| compound | symmetry | case | method | remark | result |
|---|---|---|---|---|---|
| RbCdYCl6 | P312 | - | r²SCAN-L | - | electron effective mass m* 0.77 m_0 |
| tetragonal ordered Pt2Ge0.5Si0.5 | P4mm | - | r²SCAN+rVV10 | - | theoretical bandgap energy 0.00 eV |
| orthorhombic GaMg2Si | Amm2 | - | LDA | - | mean atomic volume 18.5 Å³ per atom |
| hexagonal Al5Ru3 | P-6m2 | - | rSCAN | - | mean atomic volume 14.5 Å³ per atom |
| trigonal AgAuIn2 | P-3m1 | - | PBEsol | - | E_form -0.12 eV/atom |
| rhombohedral ordered LiMg0.5Zn0.5H3 | R3 | - | HSE06 | - | E_form -0.18 eV/atom |
| rhombohedral Ag3AuSeTe | R3 | +0.8% biaxial strain in the (0001) plane | HSE06 | - | strain perpendicular to the (0001) plane -0.297 % |
| tetragonal GaGeTaZn | I-4m2 | - | HISS | - | lowest zone-centre optic mode frequency (negative when imaginary) 67.59 cm⁻¹ |
| trigonal Al3CuZn2 | P-3m1 | - | HSE06 | - | E_form 0.11 eV/atom |
| tetragonal AgAu2CoIn2 | P-4m2 | - | PET-OMat-S (machine-learned potential) | not the ground state; without LO-TO splitting | maximum zone-center phonon frequency (no LO-TO splitting) 156 cm⁻¹ |
| cubic Cd2Si | Fm-3m | - | vdW-DF2 | - | E_form 0.29 eV/atom |
| tetragonal As2Au2Sr | I4/mmm | - | HSE06 | doubtful: it includes the strain energy of another functional's geometry | E_form -0.49 eV/atom |